Task: estimate the GGA-PBEsol result for CoAgSn6 [R-3, #148].
Answer: lattice parameter a 6.350 angstrom, length of lattice vector c 16.20 angstrom, ρ 7.740 g/cm^3 and nearest-neighbor distance averaged over all atoms 2.522 angstrom

Q: What does r²SCAN give for La2NiCuSi4 [Amm2, #38] ((001) plane strained biaxially by -2.4%)?
A: The lattice parameter a is 4.003 angstrom, the unit-cell parameter b is 4.148 angstrom, the length of lattice vector c is 17.16 angstrom, the ρ is 5.973 g/cm^3, the nearest-neighbor distance averaged over all atoms is 2.544 angstrom and the shortest Cu–neighbor distance in the first coordination shell is 2.404 angstrom.

Q: What does GGA-PBEsol give for Co4Fe3Ni [P-4m2, #115] (P = 6 GPa)?
A: The lattice parameter a is 3.421 angstrom, the length of lattice vector c is 7.124 angstrom, the ρ is 9.201 g/cm^3, the nearest-neighbor distance averaged over all atoms is 2.419 angstrom, the shortest Co–neighbor distance in the first coordination shell is 2.419 angstrom and the largest Co–ligand distance in the first coordination shell is 2.503 angstrom.

Q: What does HSE give for PbCd2S3 [P3m1, #156]?
A: The lattice parameter a is 4.209 angstrom, the length of lattice vector c is 11.16 angstrom, the ρ is 5.122 g/cm^3 and the nearest-neighbor distance averaged over all atoms is 2.597 angstrom.